Relaxed structures from a DFT study of Ta on Zr's site next to a vacancy of Zr in ZrO2 (P21/c)

They can include metastable forms and reference structures, such as a clean host or a free molecule. Learned potentials proposed many of the starting structures, and made any amorphous part.

A periodic cell (O96TaZr46, charge -3), relaxed in HSE06:
143
Lattice="-4.2653 -10.3944 -5.2491 4.2653 -10.3944 5.2491 -11.1837 5.1972 5.2491" pbc="T T T"
Zr -3.378 -10.18 -3.737
O -4.965 -9.075 -2.767
O -4.492 -11.733 -2.518
O -4.484 -6.557 -2.506
O -2.646 -9.495 -1.853
O -2.605 -14.678 -1.825
O -7.772 -9.524 -1.805
O -2.6 -4.288 -1.85
Zr -6.05 -10.614 -1.531
Zr -6.04 -5.422 -1.539
Zr -3.801 -13.203 -1.085
Zr -8.964 -8.016 -1.09
Zr -3.788 -8.016 -1.093
O -2.1 -17.295 -0.806
O -7.248 -12.118 -0.811
O -2.207 -12.015 -0.766
O -12.384 -6.886 -0.793
O -7.249 -6.916 -0.805
O -2.145 -6.854 -0.776
O -0.396 -9.003 -0.27
O -0.225 -19.564 -0.147
O -0.228 -14.379 -0.113
O -5.381 -14.334 -0.124
O -10.541 -9.122 -0.103
O -5.389 -9.128 -0.131
O -10.513 -3.931 -0.141
O -5.378 -3.932 -0.134
O -0.237 -3.916 -0.125
O -4.953 -11.653 0.124
O -10.055 -6.455 0.097
O -4.935 -6.451 0.126
O -3.042 -13.88 0.794
O -8.211 -8.686 0.801
O -3.074 -8.677 0.809
O -13.348 -3.508 0.786
O -8.186 -3.488 0.789
O -3.045 -3.482 0.786
Zr -1.355 -17.989 1.085
Zr -6.501 -12.78 1.094
Zr -1.295 -12.708 1.09
Zr -1.262 -7.679 1.117
Zr -11.64 -7.558 1.101
Zr -6.49 -7.578 1.098
Zr -11.631 -2.389 1.111
Zr -6.485 -2.362 1.089
Zr -1.335 -2.377 1.095
Zr -4.232 -15.361 1.507
Zr 0.898 -15.381 1.515
Zr -9.421 -10.183 1.542
Zr -4.255 -10.171 1.533
Zr -9.397 -4.974 1.518
Zr -4.214 -4.988 1.53
Zr 0.899 -4.968 1.524
Zr -4.261 0.225 1.536
O -2.534 -16.481 1.822
O -7.699 -11.292 1.822
O -2.575 -11.273 1.828
O -12.854 -6.096 1.839
O -7.676 -6.09 1.824
O -2.521 -6.106 1.84
O -7.679 -0.872 1.825
O -2.542 -0.883 1.816
O -5.808 -14.257 2.488
O -0.673 -14.322 2.485
O -5.847 -9.057 2.498
O -10.978 -9.038 2.516
O -10.956 -3.889 2.458
O -5.806 -3.862 2.5
O -0.679 -3.853 2.497
O -5.827 1.347 2.533
O -5.354 -16.927 2.734
O -5.382 -11.735 2.748
O -0.824 -8.951 2.674
O -10.487 -6.517 2.688
O -0.156 -6.496 2.742
O -5.363 -1.332 2.745
O -0.351 -11.863 2.807
O -10.513 -11.741 2.763
O -5.355 -6.539 2.751
O -10.523 -1.339 2.755
O -8.618 -14.675 3.399
O -3.492 -14.707 3.415
O -8.657 -9.527 3.425
O -3.541 -9.531 3.438
O -8.63 -4.32 3.408
O -3.486 -4.312 3.42
O -8.647 0.9 3.429
Zr -6.919 -15.803 3.707
Zr -12.083 -10.62 3.725
Zr -6.958 -10.618 3.728
Zr -1.725 -10.593 3.675
O 1.771 -9.499 3.661
Zr -6.938 -5.425 3.727
Zr -1.774 -5.437 3.703
Zr -12.088 -0.241 3.739
Zr -6.931 -0.219 3.738
Zr -12.064 -5.399 3.753
Zr -4.67 -13.196 4.149
Zr 0.419 -13.225 4.114
Zr 0.43 -8.039 4.129
Zr -9.848 2.4 4.148
Zr -9.864 -13.235 4.152
Zr -9.881 -7.968 4.17
Zr -4.691 -8.034 4.155
Zr -9.843 -2.876 4.247
Zr -4.706 -2.818 4.155
O 2.178 -12.077 4.42
O -8.108 -1.691 4.413
O -8.135 -12.11 4.465
O -2.987 -12.092 4.469
O -8.114 -6.923 4.451
O -2.983 -6.913 4.462
O -6.251 -9.154 5.13
O -6.264 -3.944 5.133
O -1.122 -9.147 5.196
O -11.045 -6.58 5.205
O -11.002 3.95 5.333
O -10.949 -11.693 5.377
O -5.803 -11.671 5.383
O -0.637 -11.657 5.387
O -5.801 -6.466 5.38
O -0.652 -6.466 5.353
O -5.782 -1.254 5.359
O -10.958 -1.231 5.377
O -9.09 -8.679 6.05
O -3.941 -3.495 6.038
O -9.104 -3.341 6.042
O -3.944 -8.677 6.064
O 1.166 -8.635 6.101
O -9.102 1.751 6.05
Zr -2.219 -7.581 6.347
Zr -7.453 -2.412 6.326
Zr -7.38 -7.566 6.364
Zr -5.142 -10.184 6.791
Zr -5.152 -4.99 6.792
O -8.579 -11.306 7.087
O -3.413 -6.078 7.073
O -8.538 -0.809 7.057
O -8.425 -6.083 7.177
O -6.706 -9.049 7.755
O -6.738 -3.907 7.783
O -6.162 -6.515 8.031
Ta -7.969 -5.426 8.873

A periodic cell (O96TaZr46, charge -3), relaxed in DD-r2SCAN (20.6% exact exchange):
143
Lattice="-4.2734 -10.3983 -5.2344 4.2734 -10.3983 5.2344 -11.1317 5.1992 5.2344" pbc="T T T"
Zr -3.385 -10.188 -3.727
O -4.969 -9.074 -2.753
O -4.483 -11.737 -2.518
O -4.474 -6.559 -2.507
O -2.624 -14.71 -1.799
O -7.775 -9.551 -1.781
O -2.661 -9.52 -1.828
O -2.617 -4.312 -1.826
Zr -6.038 -10.612 -1.526
Zr -6.028 -5.417 -1.535
Zr -3.799 -13.203 -1.082
Zr -8.944 -8.014 -1.089
Zr -3.785 -8.013 -1.09
O -2.079 -17.329 -0.831
O -7.215 -12.144 -0.828
O -2.185 -12.046 -0.789
O -12.334 -6.914 -0.813
O -7.216 -6.941 -0.824
O -2.13 -6.875 -0.794
O -0.402 -9.009 -0.262
O -0.237 -19.571 -0.143
O -0.237 -14.381 -0.108
O -5.377 -14.34 -0.117
O -10.519 -9.127 -0.097
O -5.383 -9.132 -0.123
O -10.492 -3.933 -0.135
O -5.371 -3.933 -0.127
O -0.244 -3.918 -0.118
O -4.931 -11.654 0.117
O -10.02 -6.453 0.091
O -4.915 -6.45 0.118
O -3.05 -13.861 0.811
O -8.203 -8.665 0.818
O -3.079 -8.656 0.824
O -13.327 -3.482 0.803
O -8.177 -3.465 0.806
O -3.049 -3.461 0.803
Zr -1.347 -18 1.081
Zr -6.478 -12.788 1.092
Zr -1.283 -12.716 1.087
Zr -1.256 -7.68 1.114
Zr -11.602 -7.564 1.098
Zr -6.468 -7.585 1.095
Zr -11.593 -2.394 1.107
Zr -6.462 -2.366 1.086
Zr -1.327 -2.381 1.091
Zr -4.216 -15.37 1.502
Zr 0.898 -15.39 1.51
Zr -9.391 -10.191 1.537
Zr -4.239 -10.178 1.529
Zr -9.366 -4.978 1.513
Zr -4.201 -4.993 1.525
Zr 0.901 -4.973 1.518
Zr -4.244 0.222 1.529
O -2.502 -16.46 1.794
O -7.654 -11.27 1.798
O -2.545 -11.256 1.803
O -12.793 -6.07 1.81
O -7.632 -6.068 1.799
O -2.495 -6.085 1.817
O -2.512 -0.858 1.789
O -7.636 -0.849 1.802
O -5.79 -14.258 2.487
O -0.669 -14.323 2.483
O -5.828 -9.057 2.499
O -10.944 -9.037 2.515
O -10.922 -3.887 2.457
O -5.79 -3.86 2.5
O -0.676 -3.851 2.497
O -5.809 1.349 2.531
O -5.322 -16.934 2.719
O -10.468 -11.748 2.747
O -5.35 -11.739 2.735
O -0.815 -8.949 2.666
O -10.441 -6.522 2.676
O -5.323 -6.542 2.737
O -0.141 -6.498 2.728
O -10.475 -1.344 2.743
O -5.331 -1.334 2.732
O -0.329 -11.866 2.792
O -8.598 -14.704 3.41
O -3.486 -14.735 3.425
O -8.638 -9.552 3.437
O -3.53 -9.554 3.446
O -8.609 -4.343 3.419
O -3.483 -4.334 3.431
O -8.629 0.873 3.444
Zr -6.884 -15.803 3.697
Zr -12.034 -10.616 3.713
Zr -6.924 -10.615 3.719
Zr -1.701 -10.592 3.661
O 1.75 -9.541 3.691
Zr -12.014 -5.395 3.744
Zr -6.902 -5.42 3.717
Zr -1.755 -5.431 3.693
Zr -12.038 -0.233 3.728
Zr -6.898 -0.216 3.729
Zr -9.823 -13.234 4.14
Zr -4.642 -13.194 4.137
Zr 0.434 -13.223 4.102
Zr -4.664 -8.032 4.145
Zr 0.443 -8.034 4.115
Zr -4.68 -2.812 4.145
Zr -9.806 2.407 4.137
Zr -9.836 -7.964 4.158
Zr -9.802 -2.872 4.235
O -8.079 -12.137 4.431
O -2.946 -12.115 4.438
O 2.211 -12.11 4.384
O -8.057 -6.945 4.421
O -2.943 -6.935 4.433
O -8.047 -1.726 4.379
O -6.223 -9.157 5.124
O -6.236 -3.946 5.128
O -1.105 -9.151 5.183
O -10.986 -6.574 5.193
O -0.623 -6.465 5.331
O -5.74 -1.251 5.34
O -10.946 3.958 5.31
O -10.893 -11.691 5.354
O -5.76 -11.671 5.362
O -0.607 -11.658 5.365
O -5.757 -6.465 5.358
O -10.903 -1.226 5.353
O -3.926 -3.471 6.043
O -9.059 -8.656 6.055
O -3.927 -8.657 6.068
O 1.165 -8.607 6.109
O -9.084 -3.309 6.057
O -9.074 1.781 6.057
Zr -7.337 -7.568 6.349
Zr -2.188 -7.588 6.33
Zr -7.41 -2.419 6.313
Zr -5.104 -10.192 6.773
Zr -5.114 -4.996 6.774
O -8.51 -11.284 7.044
O -3.361 -6.056 7.033
O -8.466 -0.777 7.012
O -8.356 -6.052 7.141
O -6.665 -9.051 7.74
O -6.701 -3.908 7.771
O -6.109 -6.524 8.002
Ta -7.915 -5.423 8.849

A periodic cell (O96TaZr46, charge -3), relaxed in r2SCAN:
143
Lattice="-4.2817 -10.4501 -5.2588 4.2817 -10.4501 5.2588 -11.1779 5.2251 5.2588" pbc="T T T"
Zr -3.394 -10.234 -3.748
O -4.986 -9.118 -2.767
O -4.492 -11.797 -2.528
O -4.484 -6.592 -2.518
O -2.631 -14.787 -1.803
O -7.8 -9.6 -1.786
O -2.669 -9.573 -1.831
O -2.625 -4.336 -1.83
Zr -6.055 -10.669 -1.531
Zr -6.046 -5.449 -1.54
Zr -3.812 -13.274 -1.09
Zr -8.977 -8.058 -1.096
Zr -3.799 -8.058 -1.098
O -2.085 -17.419 -0.84
O -7.24 -12.206 -0.836
O -2.19 -12.11 -0.798
O -12.377 -6.952 -0.821
O -7.241 -6.978 -0.831
O -2.135 -6.913 -0.805
O -0.405 -9.057 -0.26
O -0.241 -19.67 -0.147
O -0.241 -14.452 -0.11
O -5.4 -14.413 -0.119
O -10.56 -9.173 -0.099
O -5.405 -9.179 -0.125
O -10.532 -3.953 -0.135
O -5.394 -3.954 -0.129
O -0.249 -3.938 -0.12
O -4.944 -11.711 0.119
O -10.052 -6.485 0.093
O -4.929 -6.481 0.12
O -3.061 -13.928 0.819
O -8.232 -8.706 0.826
O -3.09 -8.696 0.832
O -13.377 -3.495 0.813
O -8.207 -3.48 0.815
O -3.061 -3.475 0.811
Zr -1.351 -18.085 1.088
Zr -6.501 -12.847 1.1
Zr -1.286 -12.776 1.093
Zr -1.259 -7.716 1.121
Zr -11.643 -7.597 1.106
Zr -6.49 -7.618 1.102
Zr -11.634 -2.402 1.115
Zr -6.485 -2.373 1.093
Zr -1.33 -2.389 1.099
Zr 0.898 -15.461 1.515
Zr -4.235 -15.441 1.507
Zr -9.428 -10.237 1.542
Zr -4.257 -10.224 1.534
Zr -9.404 -4.999 1.518
Zr -4.219 -5.013 1.53
Zr 0.901 -4.994 1.523
Zr -4.262 0.228 1.535
O -2.514 -16.541 1.798
O -7.684 -11.323 1.802
O -2.555 -11.309 1.807
O -12.84 -6.096 1.814
O -7.662 -6.096 1.804
O -2.506 -6.113 1.82
O -7.666 -0.851 1.807
O -2.523 -0.86 1.793
O -0.678 -14.391 2.494
O -5.817 -14.329 2.499
O -10.99 -9.08 2.526
O -5.855 -9.101 2.51
O -10.968 -3.906 2.47
O -5.817 -3.878 2.511
O -0.685 -3.87 2.507
O -5.836 1.356 2.541
O -5.341 -17.02 2.733
O -5.369 -11.798 2.749
O -0.823 -8.998 2.674
O -10.478 -6.554 2.691
O -0.142 -6.533 2.74
O -5.35 -1.341 2.745
O -0.324 -11.921 2.804
O -10.506 -11.808 2.76
O -5.342 -6.576 2.751
O -10.513 -1.351 2.758
O -8.633 -14.781 3.432
O -3.503 -14.81 3.445
O -8.645 -4.368 3.44
O -8.673 -9.602 3.459
O -3.545 -9.603 3.466
O -3.499 -4.358 3.451
O -8.664 0.874 3.465
Zr -6.912 -15.886 3.716
Zr -12.079 -10.674 3.732
Zr -6.952 -10.672 3.739
Zr -1.708 -10.649 3.681
O 1.748 -9.59 3.705
Zr -6.929 -5.452 3.736
Zr -1.765 -5.463 3.712
Zr -12.083 -0.239 3.746
Zr -6.925 -0.221 3.749
Zr -12.059 -5.425 3.764
Zr 0.428 -13.295 4.12
Zr 0.437 -8.078 4.133
Zr -9.866 -13.304 4.157
Zr -4.666 -13.264 4.154
Zr -4.688 -8.077 4.162
Zr -9.879 -8.007 4.175
Zr -4.704 -2.83 4.162
Zr -9.848 2.414 4.154
Zr -9.843 -2.891 4.254
O -8.113 -12.201 4.447
O 2.212 -12.172 4.4
O -8.093 -6.981 4.439
O -2.96 -6.973 4.449
O -8.082 -1.738 4.396
O -2.962 -12.178 4.454
O -6.255 -9.203 5.146
O -1.12 -9.197 5.205
O -11.026 -6.603 5.222
O -6.268 -3.966 5.151
O -10.989 3.978 5.335
O -10.935 -11.747 5.379
O -5.785 -11.729 5.389
O -0.614 -11.714 5.389
O -5.781 -6.496 5.385
O -0.628 -6.497 5.357
O -5.764 -1.256 5.365
O -10.944 -1.232 5.379
O -9.1 -8.694 6.089
O -3.948 -8.699 6.101
O 1.164 -8.65 6.139
O -3.948 -3.485 6.076
O -9.125 -3.327 6.088
O -9.115 1.793 6.09
Zr -7.443 -2.427 6.345
Zr -7.369 -7.6 6.381
Zr -2.203 -7.621 6.362
Zr -5.133 -10.239 6.803
Zr -5.143 -5.016 6.804
O -8.506 -0.779 7.04
O -8.548 -11.335 7.072
O -3.382 -6.084 7.062
O -8.399 -6.075 7.168
O -6.703 -9.094 7.775
O -6.738 -3.925 7.805
O -6.14 -6.556 8.04
Ta -7.955 -5.455 8.892
